pristine monoclinic ZrO2(-111), surface Zr atom (bonded to 6 O, and to I of the adsorbate; 1.4 Å below the adsorbate-free surface's top heavy atom; one of 4 alike) beside reacted TiI4 (split into I3Ti (on O and Zr) and I (on Zr)), coverage 0.75 per nm² by r2SCAN ΔSCF on r2SCAN+rVV10 geometries (remark: its lab check passed, but had no case like this; other products may be lower; less sure for a transition metal in a compound) -> core-level Zr 3d5/2 binding-energy shift (relative to the substrate's own line) 0.04 eV, initial-state part of the Zr 3d5/2 shift (relative to the substrate's own line) 0.15 eV, final-state (screening) part of the Zr 3d5/2 shift (relative to the substrate's own line) -0.11 eV